bare (100)-oriented Si surface reconstructed into a p(2×2) pattern of tilted dimers, reaction Si3H8 → SiH(SiH3)2* + H*, surface cell area 1.18 nm² by HSE06-D3(BJ)//r2SCAN+rVV10 (remark: not checked against measurements) → reaction energy before product desorption, relative to the separated reactants -2.65 eV
CH₃CH_ads → CH₂CH_ads + H_ads on silicon-terminated NbSi₂(101̄2) by optB88-vdW//rev-vdW-DF2 (remark: not checked against measurements) → reaction energy with each species adsorbed separately 0.01 eV
the reaction Ru(C2H4)* → Ru* + C2H4* on Ru(10-11) by RPBE//rev-vdW-DF2 (remark: this method puts whole depositions too far uphill) → reaction energy with each species adsorbed separately 0.25 eV
SiCl₄(ads) → SiCl₃(ads) + Cl(ads) on TiSi(210) (Si termination, b < c < a setting) by r2SCAN+rVV10//rev-vdW-DF2 (remark: not checked against measurements) → reaction energy with each species adsorbed separately -1.56 eV
amorphous HfO2 with 6.7 OH per nm², reaction O-H* + HfI4 → O-HfI3* + HI at a full inhibitor layer of butylphosphonic acid (bound by BuPO3H2 + OH* → PC4H10O3* + H2O; 3.3 per nm²), less one molecule per cell,, 1.19 nm² cell by ωB97M-V//r2SCAN+rVV10 (remark: not checked against measurements; one patch of a glass that a learned potential made) → reaction energy from the separated reactants to the separated products -0.54 eV
clean C54-TiSi₂(001), reaction Ru(EtCp)(NC4H4) → Ru(EtCp)* + NC4H4* (Ru(EtCp)(NC4H4) = (ethylcyclopentadienyl)(pyrrolyl)ruthenium), surface cell area 1.57 nm² by r2SCAN+rVV10 (remark: not checked against measurements; the slab has a lower form) → reaction energy before product desorption, relative to the separated reactants -4.13 eV
the reaction AlH(CH3O)* → Al(CH3O)* + H* on Al-terminated Al3Ta(110) by r2SCAN+rVV10//rev-vdW-DF2 (remark: this method puts whole depositions too far uphill) → reaction energy with each species adsorbed separately 0.92 eV
clean Cu(111) surface, reaction pyrrole → C4H4N* + H* (by C-H scission), surface cell area 0.88 nm² by rev-vdW-DF2//r2SCAN+rVV10 (remark: not checked against measurements) → ΔE, separated reactants → adsorbed products, annealed surface -0.03 eV
amorphous SiO₂ with 4.1 OH per 100 Å² of surface, reaction O-[C4H12NSi]* + Hf(MeCp)2Me(OMe) → O-Hf(MeCp)2(OMe)* + [C4H12NSi]Me (Hf(MeCp)2Me(OMe) = methoxo(methyl)bis(methylcyclopentadienyl)hafnium) at a full inhibitor layer of bis(dimethylamino)dimethylsilane (bound by SiMe2(NMe2)2 + H* → SiC4H12N* + C2H7N; 2.1 per nm²), less one molecule per cell,, surface cell area 1.45 nm² by rev-vdW-DF2//r2SCAN+rVV10 (remark: not checked against measurements; one patch of a glass that a learned potential made; the reference layer relaxed to a lower form; the slab has a lower form) → reaction energy before product desorption, relative to the separated reactants 0.03 eV, reaction energy from the separated reactants to the separated products -0.21 eV
SiBrI₃(ads) → SiI₃(ads) + Br(ads) on Si-terminated tetragonal WSi₂(112) by RPBE//rev-vdW-DF2 (remark: not checked against measurements; an adsorbate has partly split) → reaction energy with each species adsorbed separately -0.56 eV
Ti(NH₃)F₃* → Ti(NH₂)(HF)F₂* on N/Ti-terminated TiN(100) by r2SCAN+rVV10//rev-vdW-DF2 (remark: this method puts whole depositions too far uphill) → reaction energy with each species adsorbed separately 1.44 eV
the reaction Co(CH2CHCH2)* + H* → Co* + CH3CHCH2* on Si-terminated CoSi2(111) by optB88-vdW//rev-vdW-DF2 (remark: this method puts whole depositions too far uphill) → reaction energy with each species adsorbed separately 0.65 eV
FSG (SiOF) with 7 at.% F (modeled as Si₃₆F₈O₆₈), reaction Si-F + H2 → Si-H + HF of one molecule with one Si-F bond, single site chosen for low TS energy, bond length: 1.59 Å, attacked Si coordination: F 1.59 Å, O 1.61 Å, O 1.61 Å, O 1.61 Å, leaving F coordination: 1 Si by rev-vdW-DF2 on r2SCAN+rVV10 geometries (remark: the same calculation in r2SCAN+rVV10 missed its lab check on reaction energies; the glass is a bond-switching model) → overall reaction energy from the separated molecule and glass to the reacted glass and gaseous by-product (negative if exothermic) 1.35 eV
otherwise uncovered Si(001)-2×1 surface, one P atom buried just below the reacting site, reaction Cl* + H* → HCl(g) (recombinative desorption) at neighbouring atoms of two dimers in one row (Si-Cl and Si-H), 2.36 nm² supercell by rev-vdW-DF2//r2SCAN+rVV10 (remark: not checked against measurements) → E_rxn to fully separated products 2.63 eV
the reaction WF6* + BH2* → WF5* + BH2F* on W(110) by RPBE//rev-vdW-DF2 (remark: this method puts whole depositions too far uphill; an adsorbed state has a lower form, perhaps behind a barrier) → reaction energy with each species adsorbed separately -1.39 eV
Cl–H bond scission of HCl* to Cl* + H* over the Al/Sc termination of Al₃Sc(111) by RPBE//rev-vdW-DF2 (remark: not checked against measurements) → reaction energy with each species adsorbed separately -1.61 eV